Simulation summary

Task: estimate the ωB97M-V//ωB97X-D3(BJ) result for the gas-phase dissociation TiCl3(hmds)⁺ → TiCl2(hmds) + Cl⁺ (hmds: bis(trimethylsilyl)amido) (remark: not checked against measurements).
Answer: fragmentation energy at 0 K 7.85 eV

Q: What does ωB97M-V//ωB97X-D3(BJ) give for the gas-phase dissociation Se(NH2)(OtBu)⁻ → Se(OtBu)⁻ + NH2 (remark: not checked against measurements)?
A: The fragmentation energy at 0 K is 1.01 eV.

Task: estimate the ωB97M-V//ωB97X-D3(BJ) result for the gas-phase dissociation BCl2(NiPr2)⁺ → BCl(NiPr2) + Cl⁺ (remark: not checked against measurements).
Answer: fragmentation energy at 0 K 9.59 eV

Task: estimate the ωB97M-V//ωB97X-D3(BJ) result for the gas-phase dissociation Hf(GeH3)(NMe2)3⁺ → Hf(NMe2)3⁺ + GeH3 (remark: not checked against measurements).
Answer: fragmentation energy at 0 K 0.79 eV

Task: estimate the ωB97M-V//ωB97X-D3(BJ) result for the gas-phase dissociation ScH(iPr)2⁺ → ScH(iPr)⁺ + iPr (remark: not checked against measurements).
Answer: fragmentation energy at 0 K 1.25 eV

Q: What does ωB97M-V//ωB97X-D3(BJ) give for the gas-phase dissociation LaCl3(NMe3)⁻ → LaCl2(NMe3)⁻ + Cl (remark: not checked against measurements; a ground state's spin is unsure)?
A: The fragmentation energy at 0 K is 5.60 eV.

Q: What does ωB97M-V//ωB97X-D3(BJ) give for the gas-phase dissociation Ti(NHtBu)(OMe)3⁺ → Ti(NHtBu)(OMe)2 + OCH3⁺ (rearranged) (remark: not checked against measurements)?
A: The fragmentation energy at 0 K is 3.71 eV.

Q: What does ωB97M-V//ωB97X-D3(BJ) give for the gas-phase dissociation V(NMe2)2⁺ → V(NMe2) + NMe2⁺ (rearranged) (remark: not checked against measurements)?
A: The fragmentation energy at 0 K is 2.83 eV.

Task: estimate the ωB97M-V//ωB97X-D3(BJ) result for the gas-phase dissociation TiCl3(dmp)⁻ → TiCl3 + dmp⁻ (dmp: 3-dimethylaminopropyl) (remark: not checked against measurements).
Answer: fragmentation energy at 0 K 4.83 eV

Task: estimate the ωB97M-V//ωB97X-D3(BJ) result for the gas-phase dissociation Mo(PMe3)⁻ (in loosely held pieces) → Mo⁻ + PMe3 (remark: not checked against measurements).
Answer: fragmentation energy at 0 K 0.21 eV

Q: What does ωB97M-V//ωB97X-D3(BJ) give for the gas-phase dissociation Co(acac)(CO)⁻ → Co(CO)⁻ + acac (acac: acetylacetonato) (remark: not checked against measurements; the double hybrid and the other functionals disagree; spin-contaminated)?
A: The fragmentation energy at 0 K is 4.48 eV.

Task: estimate the ωB97M-V//ωB97X-D3(BJ) result for the gas-phase dissociation Ge(hmds)(OH)⁺ → Ge(hmds) + OH⁺ (hmds: bis(trimethylsilyl)amido) (remark: not checked against measurements).
Answer: fragmentation energy at 0 K 9.28 eV

Task: estimate the ωB97M-V//ωB97X-D3(BJ) result for the gas-phase dissociation Mg(NMe2)2⁺ → Mg(NMe2) + NMe2⁺ (rearranged) (remark: not checked against measurements).
Answer: fragmentation energy at 0 K 1.45 eV

Task: estimate the ωB97M-V//ωB97X-D3(BJ) result for the gas-phase dissociation Y(NH2)(OiPr)2⁺ → Y(OiPr)2 + NH2⁺ (remark: not checked against measurements).
Answer: fragmentation energy at 0 K 7.27 eV

Task: estimate the ωB97M-V//ωB97X-D3(BJ) result for the gas-phase dissociation LaCp2(SH)⁺ → LaCp(SH) + Cp⁺ (remark: not checked against measurements).
Answer: fragmentation energy at 0 K 5.08 eV

Q: What does ωB97M-V//ωB97X-D3(BJ) give for the gas-phase dissociation Co(iPr-amd)2⁺ → Co(iPr-amd) + iPr-amd⁺ (rearranged) (iPr-amd: N,N'-diisopropylacetamidinato) (remark: not checked against measurements)?
A: The fragmentation energy at 0 K is 3.14 eV.